Computed values

Pd4Pt5 in I4/mmm
functional: EAM (force field)
arithmetic mean of the Voigt and Reuss shear moduli: 64.18 GPa
aggregate Young's modulus Y (VRH): 178.4 GPa
second-order elastic constant C11: 364.6 GPa
second-order elastic constant C12: 200.6 GPa
second-order elastic constant C13: 242.0 GPa
second-order elastic constant C33: 329.9 GPa

BeZn4Te5 in Cm
functional: LC-ωPBE
E_onset (α = 10 μm⁻¹): 7.528 eV
reflectance R at λ = 589 nm: 12.90 %
n(589 nm): 2.121
k (589 nm): 0.000
n(193 nm): 2.600
k (193 nm): 0.000